Calculated properties

We ran rigid-ion Morse (force field) on ZnTiO3 (Pna21) (+1.5% biaxial strain in the (001) plane) (remark: doubtful) and found that its average volume per atom is 10.2 Å³ per atom.

We ran DFT (PBE) on CuLa2S6Zr (#225) (remark: doubtful: it includes the strain energy of another functional's geometry) and found that its E_f is -1.27 eV per atom.

When S2Ti (#164) (+3% biaxial strain in the (0001) plane) is calculated with PBE+D3(BJ), the lattice parameter along the a axis is 3.462 Å, the cell parameter along the c axis is 5.435 Å, the mass density is 3.296 g/cm^3, the ⟨d_NN⟩ is 2.433 Å, the shortest Ti–X distance (X in the first shell) is 2.433 Å and the maximum distance from Ti to its first-shell neighbors is 2.433 Å. In experiments on unstrained S2Ti (C6, P-3m1), the density is 3.27 g/cm³. In experiments on unstrained S2Ti (hexagonal, P-3m1), a = 3.407, c = 5.701 Å.

When a two-dimensional crystal of ordered In0.75Ga0.25Se (+4% biaxial strain in its plane) is calculated with DFT (PBEsol), the strain energy E_s is 22.23 meV per atom and the average in-plane stress σ_2D (+ tensile, − compressive) is 2.484 N/m.

When Hf2Ti5IrSi8 (Pm) (+1.2% biaxial strain in the (010) plane) is calculated with DFT (PBEsol), the average volume per atom is 15.1 Å³ per atom.

When Cu2O9V4 (#165) is calculated with PBE+U, the E_f is -2.02 eV per atom.

We ran LAK on ordered TiSi0.75Ge0.25 (#69) (-2.4% uniaxial strain along [001]) and found that its density of electronic states g(E) within roughly 0.2 eV on either side of the Fermi level is 0.524 states/eV per atom.

We ran DFT (PBE) on Pt3W (#139) (-1.5% biaxial strain in the (001) plane) and found that its average volume per atom is 15.3 Å³ per atom.